Cd$_2$Se$_3$Zn (space group #44), interstitial Co by the study of a defect in DD-RSH-CAM (with r2SCAN+rVV10's lattice and size correction) => DD-RSH-CAM energy separation between the deepest defect level and the nearer of the VBM and CBM 0.06 eV
BaIn$_2$O$_4$ (space group #14), interstitial Cu by the study of a defect in DD-RSH-CAM (with r2SCAN's lattice and size correction) => DD-RSH-CAM energy separation between the deepest defect level and the nearer of the VBM and CBM 1.16 eV
NaCl-type barium telluride, missing Te atom by the study of a defect in DD-RSH-CAM (in r2SCAN+rVV10's lattice) => DD-RSH-CAM energy separation between the deepest defect level and the nearer of the VBM and CBM 1.16 eV, anion vacancy donor level below the conduction band minimum (DD-RSH-CAM) 0.18 eV
Al$_2$MgS$_2$Se$_2$ (space group #166), missing S atom by the study of a defect in DD-RSH-CAM (with r2SCAN+rVV10's lattice and size correction) => DD-RSH-CAM energy separation between the deepest defect level and the nearer of the VBM and CBM 1.86 eV, anion vacancy donor level below the conduction band minimum (DD-RSH-CAM) 2.14 eV
Ba6ZrO8 (space group Fm-3m), Zr on Ba's site by the study of a defect in DD-RSH-CAM (in r2SCAN's lattice) => DD-RSH-CAM energy separation between the deepest defect level and the nearer of the VBM and CBM 0.67 eV
BiGaIn$_2$S$_6$ (space group #11), Ga self-interstitial by the study of a defect in DD-RSH-CAM (with r2SCAN+rVV10's lattice and size correction) => DD-RSH-CAM energy separation between the deepest defect level and the nearer of the VBM and CBM 1.19 eV
luzonite-type In$_{0.25}$Ga$_{0.75}$As, Ga self-interstitial by the study of a defect in DD-RSH-CAM (with r2SCAN+rVV10's lattice and size correction) => DD-RSH-CAM energy separation between the deepest defect level and the nearer of the VBM and CBM 0.26 eV
mercury(II) molybdate (space group #15), interstitial H by the study of a defect in DD-RSH-CAM (on r2SCAN's structures) => DD-RSH-CAM energy separation between the deepest defect level and the nearer of the VBM and CBM 1.57 eV, E$_C$ − E$_D$ of interstitial hydrogen (DD-RSH-CAM) 1.57 eV
O$_5$TiTm$_2$ (space group #62), missing O atom by the study of a defect in DD-RSH-CAM (with r2SCAN's lattice and size correction) (remark: 4f levels left out) => DD-RSH-CAM energy separation between the deepest defect level and the nearer of the VBM and CBM 2.43 eV
magnesium scandium sulfide (space group #227), missing S atom by the study of a defect in DD-RSH-CAM (with r2SCAN's lattice and size correction) => DD-RSH-CAM energy separation between the deepest defect level and the nearer of the VBM and CBM 0.64 eV, anion vacancy donor level below the conduction band minimum (DD-RSH-CAM) 0.64 eV
ZB gallium(III) arsenide, interstitial Cd by the study of a defect in DD-RSH-CAM (with r2SCAN's lattice and size correction) => DD-RSH-CAM energy separation between the deepest defect level and the nearer of the VBM and CBM 0.38 eV
Al$_2$MgSe$_4$ (space group #166), Al self-interstitial by the study of a defect in DD-RSH-CAM (with r2SCAN+rVV10's lattice and size correction) => DD-RSH-CAM energy separation between the deepest defect level and the nearer of the VBM and CBM 1.10 eV
hexagonal gallium(III) nitride, interstitial Ag by the study of a defect in DD-RSH-CAM (with r2SCAN's lattice and size correction) => DD-RSH-CAM energy separation between the deepest defect level and the nearer of the VBM and CBM 0.77 eV
AgInS2 (space group Pna21), interstitial H by a hydrogen-like model (on r2SCAN's band mass) (remark: a hydrogen-like estimate) => DD-RSH-CAM energy separation between the deepest defect level and the nearer of the VBM and CBM 0.02 eV, E$_C$ − E$_D$ of interstitial hydrogen (DD-RSH-CAM) 0.02 eV
silver thioarsenate (space group #31), interstitial N by the study of a defect in DD-RSH-CAM (with r2SCAN's lattice and size correction) => DD-RSH-CAM energy separation between the deepest defect level and the nearer of the VBM and CBM 0.52 eV
KLi$_2$PTe$_4$ (space group #121), interstitial H by a hydrogen-like model (on r2SCAN+rVV10's band mass) (remark: a hydrogen-like estimate) => DD-RSH-CAM energy separation between the deepest defect level and the nearer of the VBM and CBM 0.08 eV, E$_C$ − E$_D$ of interstitial hydrogen (DD-RSH-CAM) 0.08 eV
Y$_3$Al$_5$O$_{12}$ garnet, missing O atom by the study of a defect in DD-RSH-CAM (with r2SCAN's lattice and size correction) => DD-RSH-CAM energy separation between the deepest defect level and the nearer of the VBM and CBM 3.25 eV, anion vacancy donor level below the conduction band minimum (DD-RSH-CAM) 2.94 eV
CdGaNO (space group #29), K-on-Cd substitution by the study of a defect in DD-RSH-CAM (with r2SCAN's lattice and size correction) => DD-RSH-CAM energy separation between the deepest defect level and the nearer of the VBM and CBM 0.38 eV
BrNdS (space group #14), missing S atom by the study of a defect in DD-RSH-CAM (with r2SCAN+rVV10's lattice and size correction) (remark: 4f levels left out) => DD-RSH-CAM energy separation between the deepest defect level and the nearer of the VBM and CBM 1.44 eV, anion vacancy donor level below the conduction band minimum (DD-RSH-CAM) 0.88 eV
ordered Hg$_{0.2}$Cd$_{0.8}$S (space group #160), interstitial H by a hydrogen-like model (on r2SCAN+rVV10's band mass) (remark: a hydrogen-like estimate) => DD-RSH-CAM energy separation between the deepest defect level and the nearer of the VBM and CBM 0.01 eV, E$_C$ − E$_D$ of interstitial hydrogen (DD-RSH-CAM) 0.01 eV
BaCdSe$_2$ (space group #62), missing Se atom by the study of a defect in DD-RSH-CAM (with r2SCAN+rVV10's lattice and size correction) => DD-RSH-CAM energy separation between the deepest defect level and the nearer of the VBM and CBM 0.81 eV, anion vacancy donor level below the conduction band minimum (DD-RSH-CAM) 0.81 eV
HgCdO2 (space group C2/m), interstitial H by a hydrogen-like model (on r2SCAN's band mass) (remark: a hydrogen-like estimate) => DD-RSH-CAM energy separation between the deepest defect level and the nearer of the VBM and CBM 0.07 eV, E$_C$ − E$_D$ of interstitial hydrogen (DD-RSH-CAM) 0.07 eV
CsDy$_5$S$_8$ (space group #12), Dy-on-Cs antisite defect by the study of a defect in DD-RSH-CAM (with r2SCAN+rVV10's lattice and size correction) (remark: 4f levels left out) => DD-RSH-CAM energy separation between the deepest defect level and the nearer of the VBM and CBM 1.01 eV
CdN$_2$Si (space group #33), missing N atom by the study of a defect in DD-RSH-CAM (with r2SCAN+rVV10's lattice and size correction) => DD-RSH-CAM energy separation between the deepest defect level and the nearer of the VBM and CBM 0.92 eV